{"formula": "MgHfRuPt", "sg": "F-43m", "xc": "r2SCAN", "400–700 nm absorption cross section per volume of a sphere in water in the small-particle limit [μm²/μm³]": 18, "700–1350 nm absorption cross section per volume of a sphere in water in the small-particle limit [μm²/μm³]": 4.6}
{"formula": "La3AsS2", "sg": "Immm, No. 71", "xc": "r2SCAN+rVV10", "400–700 nm absorption cross section per volume of a sphere in water in the small-particle limit [μm²/μm³]": 13, "700–1350 nm absorption cross section per volume of a sphere in water in the small-particle limit [μm²/μm³]": 30}
{"formula": "CrNi6Ga", "sg": "P4/mmm, No. 123", "xc": "r2SCAN", "400–700 nm absorption cross section per volume of a sphere in water in the small-particle limit [μm²/μm³]": 12, "700–1350 nm absorption cross section per volume of a sphere in water in the small-particle limit [μm²/μm³]": 2.8}
{"formula": "Pd2CuZn3", "sg": "P4/mmm, No. 123", "xc": "r2SCAN", "400–700 nm absorption cross section per volume of a sphere in water in the small-particle limit [μm²/μm³]": 28, "700–1350 nm absorption cross section per volume of a sphere in water in the small-particle limit [μm²/μm³]": 2.7}
{"formula": "HfTa2AlC2", "sg": "P6_3/mmc, No. 194", "xc": "r2SCAN", "400–700 nm absorption cross section per volume of a sphere in water in the small-particle limit [μm²/μm³]": 12, "700–1350 nm absorption cross section per volume of a sphere in water in the small-particle limit [μm²/μm³]": 4.6}
{"formula": "Ti8IrPd3", "sg": "P4/mmm, No. 123", "xc": "r2SCAN", "400–700 nm absorption cross section per volume of a sphere in water in the small-particle limit [μm²/μm³]": 14, "700–1350 nm absorption cross section per volume of a sphere in water in the small-particle limit [μm²/μm³]": 3.9}
{"formula": "CaLaY2", "sg": "R3m", "xc": "r2SCAN", "400–700 nm absorption cross section per volume of a sphere in water in the small-particle limit [μm²/μm³]": 22, "700–1350 nm absorption cross section per volume of a sphere in water in the small-particle limit [μm²/μm³]": 5.3}
{"formula": "CrFe6Ge", "sg": "Pm-3, No. 200", "xc": "r2SCAN", "400–700 nm absorption cross section per volume of a sphere in water in the small-particle limit [μm²/μm³]": 13, "700–1350 nm absorption cross section per volume of a sphere in water in the small-particle limit [μm²/μm³]": 3.8}